Calculated properties

| formula | space group | system | theory | average electron effective mass [mₑ] |
|---|---|---|---|---|
| SbPbF7 | P-1 | at 1 GPa | rVV10 | 1.22 |